formula  space group  case  functional  mean energy to give off all its In as a solid [eV per In atom]  theoretical mass loss on complete release of In [%]
In9Rh4La11  Cmmm, No. 65  species: In  r2SCAN+rVV10  1.18  34.8